Calculated properties

Task: estimate the r2SCAN meta-GGA result for Fe6Co4PdNi in P4mm.
Answer: electronic DOS in a window of about ±0.4 eV centered on the Fermi energy 0.609 states/eV per atom, spin polarization near the Fermi level -58.76 % and maximum spin magnetic moment on a single atom 3.096 μB

Q: What does HSE06 hybrid DFT give for a P dopant on an As site in Pd7InSb2As2 in C2/m (1 in 8)?
A: The electronic DOS in a window of about ±0.4 eV centered on the Fermi energy is 0.260 states/eV per atom.

Q: What does r2SCAN meta-GGA give for RuAl6Si2 in P31m?
A: The electronic DOS in a window of about ±0.4 eV centered on the Fermi energy is 0.281 states/eV per atom.

Task: estimate the r2SCAN+SOC result for a Pd dopant on a Pt site (next to 6 Pt and 6 Rh) in Rh5Pt7 in C2/m (1 in 21).
Answer: electronic DOS in a window of about ±0.4 eV centered on the Fermi energy 1.482 states/eV per atom

Task: estimate the r2SCAN+SOC result for a neutral Y interstitial in Y2CuSe in P21/m (32-atom cell).
Answer: electronic DOS in a window of about ±0.4 eV centered on the Fermi energy 0.580 states/eV per atom

Task: estimate the DFT-LDA result for a neutral Pt-site vacancy (4-fold site) in Ba2Pt3PdGe4 in P-4m2 (30-atom cell).
Answer: electronic DOS in a window of about ±0.4 eV centered on the Fermi energy 0.549 states/eV per atom

Task: estimate the HSE12s result for Pb substituting for Cu in CaCu2O3 in Pmmn (1 in 16).
Answer: electronic DOS in a window of about ±0.4 eV centered on the Fermi energy 0.189 states/eV per atom

Task: estimate the DFT (PBEsol) result for a Sc dopant on a Hf site in Hf2V3Rh in R-3m (1 in 8) (remark: doubtful: the average over energy may be far from the value at the Fermi level itself, and can even change the other way).
Answer: electronic DOS in a window of about ±0.4 eV centered on the Fermi energy 0.978 states/eV per atom

Q: What does DFT (PBEsol) give for Au4AgZn2Al in R-3m?
A: The electronic DOS in a window of about ±0.4 eV centered on the Fermi energy is 0.267 states/eV per atom.

Q: What does r2SCAN meta-GGA give for a neutral Sc antisite on the Al site in ScFeAl2 in P4/mmm (32-atom cell) (remark: doubtful: it relaxed to a cell whose proportions differ from the given one's by over 8%)?
A: The electronic DOS in a window of about ±0.4 eV centered on the Fermi energy is 0.552 states/eV per atom, the spin polarization near the Fermi level is -3.30 %, the total magnetization of the cell is 20.91 μB and the maximum spin magnetic moment on a single atom is 2.343 μB.

Q: What does r2SCAN+SOC give for In5N3P2 in R3m?
A: The electronic DOS in a window of about ±0.4 eV centered on the Fermi energy is 0.075 states/eV per atom.

Q: What does r2SCAN+rVV10 give for an In dopant on a Zr site in WZrSe3Te in P-3m1 (16.7% In)?
A: The electronic DOS in a window of about ±0.4 eV centered on the Fermi energy is 0.237 states/eV per atom.

Task: estimate the HSE06 hybrid DFT result for a Zr dopant on a vanadium site in Nb2VRh in P42/mmc (1 in 8).
Answer: electronic DOS in a window of about ±0.4 eV centered on the Fermi energy 0.566 states/eV per atom

Task: estimate the HSE06 hybrid DFT result for a Zn dopant on a Co site (next to 4 Al and 4 Hf) in HfCo3Al2 in P-3m1 (1 in 18).
Answer: electronic DOS in a window of about ±0.4 eV centered on the Fermi energy 0.283 states/eV per atom, spin polarization near the Fermi level 2.10 %, total magnetization of the cell 12.76 μB and maximum spin magnetic moment on a single atom 1.308 μB

Task: estimate the HSE06 hybrid DFT result for Y substituting for Sc (next to 1 C, 1 N and 4 O) in Sc4CNO2 in I4/mmm (1 in 16).
Answer: electronic DOS in a window of about ±0.4 eV centered on the Fermi energy 0.164 states/eV per atom

Q: What does r2SCAN+SOC give for a neutral Ta-site vacancy in TaPt6Ga in P4/mmm (32-atom cell)?
A: The electronic DOS in a window of about ±0.4 eV centered on the Fermi energy is 0.514 states/eV per atom.

Q: What does HSE06 hybrid DFT give for a neutral La vacancy in LaYZnAl in F-43m (32-atom cell)?
A: The electronic DOS in a window of about ±0.4 eV centered on the Fermi energy is 0.592 states/eV per atom.

Q: What does HSE06 hybrid DFT give for a Re dopant on a Mn site in Y2MnNi4P3 in P-4m2 (1 in 4)?
A: The electronic DOS in a window of about ±0.4 eV centered on the Fermi energy is 0.373 states/eV per atom, the spin polarization near the Fermi level is 4.68 %, the total magnetization of the cell is 13.39 μB and the maximum spin magnetic moment on a single atom is 4.097 μB.

Q: What does r2SCAN meta-GGA give for TiCu2Al3 in Pm?
A: The electronic DOS in a window of about ±0.4 eV centered on the Fermi energy is 0.383 states/eV per atom.

Task: estimate the DFT (PBEsol) result for a Na dopant on a Pd site in B2 PdAl (1 in 16).
Answer: electronic DOS in a window of about ±0.4 eV centered on the Fermi energy 0.332 states/eV per atom

Q: What does DFT (PBEsol) give for a Ti dopant on a Zr site in CaZrCu2 in P4/mmm (1 in 8)?
A: The electronic DOS in a window of about ±0.4 eV centered on the Fermi energy is 0.803 states/eV per atom, the spin polarization near the Fermi level is 1.99 %, the total magnetization of the cell is 1.645 μB and the maximum spin magnetic moment on a single atom is 0.246 μB.

Q: What does HSE12s give for a Cr dopant on an Al site in MoSi2-type Au2Al in I4/mmm (1 in 9)?
A: The electronic DOS in a window of about ±0.4 eV centered on the Fermi energy is 0.218 states/eV per atom, the spin polarization near the Fermi level is 2.02 %, the total magnetization of the cell is 3.851 μB and the maximum spin magnetic moment on a single atom is 3.869 μB.

Task: estimate the r2SCAN+rVV10 result for Zn substituting for Cu in HfCuAl5 in P4/mmm (1 in 4).
Answer: electronic DOS in a window of about ±0.4 eV centered on the Fermi energy 0.409 states/eV per atom

Q: What does HSE06 hybrid DFT give for a sheet of As3Se4 (remark: doubtful)?
A: The electronic DOS in a window of about ±0.4 eV centered on the Fermi energy is 0.319 states/eV per atom.

Q: What does r2SCAN meta-GGA give for Ti2GaSn3 in Pm?
A: The electronic DOS in a window of about ±0.4 eV centered on the Fermi energy is 0.429 states/eV per atom.

Task: estimate the DFT (PBEsol) result for Sc2Fe3Si in P63/mmc.
Answer: electronic DOS in a window of about ±0.4 eV centered on the Fermi energy 0.794 states/eV per atom, spin polarization near the Fermi level -4.96 % and maximum spin magnetic moment on a single atom 1.440 μB

Task: estimate the DFT-LDA result for L12 Pt3Al.
Answer: electronic DOS in a window of about ±0.4 eV centered on the Fermi energy 0.607 states/eV per atom

Q: What does r2SCAN meta-GGA give for a Si dopant on a B site (site 3 of 4) in Al4B4N7P in Pm (12.5% Si) (remark: doubtful: the k-mesh, or the interpolation on it, may be too coarse)?
A: The electronic DOS in a window of about ±0.4 eV centered on the Fermi energy is 0.022 states/eV per atom.

Task: estimate the WC result for a La dopant on a Ba site in Ba2Ti5O9 in P4/mmm (1 in 4).
Answer: electronic DOS in a window of about ±0.4 eV centered on the Fermi energy 0.320 states/eV per atom

Task: estimate the DFT (PBEsol) result for a Mo dopant on a Ti site (next to 6 Al, 2 Cu and 4 Ti) in Ti6CuAl5 in Cmmm (1 in 18).
Answer: electronic DOS in a window of about ±0.4 eV centered on the Fermi energy 0.864 states/eV per atom

Task: estimate the r2SCAN meta-GGA result for IrCo4 in I4/mmm.
Answer: electronic DOS in a window of about ±0.4 eV centered on the Fermi energy 0.963 states/eV per atom, spin polarization near the Fermi level -51.01 % and maximum spin magnetic moment on a single atom 1.916 μB

Q: What does HISS give for VCo2B4 in Immm?
A: The electronic DOS in a window of about ±0.4 eV centered on the Fermi energy is 0.186 states/eV per atom.